Simulation summary

periclase (magnesium monoxide), Ag atom occupying a Mg lattice site, charge 0, spin 1/2, about D4h symmetry, nucleus: Mg with 6 O at 2.08 to 2.10 Å, 4.22 Å from the atom with the most spin, mean of 2 alike by hybrid DFT (HSE06) => magnesium-25 quadrupole coupling constant eQV_zz/h 0.74 MHz, Voronoi spin population of the atom 0.008 electrons, s-orbital spin population in the atom's PAW sphere 0.001 electrons, PAW-sphere p spin population of the atom 0.002 electrons, integrated d spin density inside the atomic PAW sphere 0.001 electrons